Simulation summary

1. monoclinic Sn2Ni4Sr4Si3Ge3 (Cm): DFT (r2SCAN) ΔE_f -0.51 eV atom⁻¹
2. monoclinic Hg3Cd2STe4 (Cm), neutral vacancy on the Cd sublattice (next to 3 S and 1 Te), 30 atoms/cell: DFT (r2SCAN) mean outward NN displacement Δr around the defect 0.110 Å, maximum change in position of a host atom 0.325 Å